{"formula": "2H-carborundum", "sg": "#186", "xc": "PBE", "CBM effective mass [m_0]": 0.36, "expt.": "SiC (phase not stated): electron mass = 0.6 m_e (mean value)"}
{"formula": "cubic AlRuCo", "sg": "#216", "xc": "SevenNet-l3i5 (machine-learned potential)", "wavenumber of the lowest-lying optical phonon at the Brillouin zone centre (negative if imaginary) [1/cm]": 177.4}
{"formula": "spinel zinc thioindate", "xc": "HSE06@PBE", "computed energy band gap [eV]": 2.35, "expt.": "band gap = 2.4 eV (spinel, 80 K, photoluminescence and resonant Raman)"}
{"formula": "rhombohedral Cd2Hg2BeTe5", "sg": "#160", "xc": "PBE", "volumetric mass density [g/cm^3]": 6.239, "average nearest-neighbor distance [Å]": 2.748, "cell length a [Å]": 4.563, "cell parameter along the c axis [Å]": 56.37, "mean Cd-site bond distance (CN = 4) [Å]": 2.843}
{"formula": "double perovskite IrLaBa2O6", "sg": "#148", "case": "+2.4% biaxial strain in (0001), no Poisson relaxation", "xc": "PBE", "average nearest-neighbor distance [Å]": 2.232, "d_min(O–first shell) [Å]": 2.009, "longest O–neighbour distance in the first coordination sphere [Å]": 2.009}
{"formula": "trigonal ordered Ga0.5Al0.5N", "sg": "#156", "case": "under biaxial strain of +1.2% in the (0001) plane", "xc": "PBEsol", "computed energy band gap [eV]": 2.34}
{"formula": "spinel sodium wolframate", "case": "pressurized to 20 GPa", "xc": "HSE06@PBE", "computed energy band gap [eV]": 7.07}
{"formula": "Mg3ZnO4", "sg": "P4/mmm", "case": "at 10 GPa", "xc": "PBEsol", "computed lowest direct bandgap [eV]": 3.959}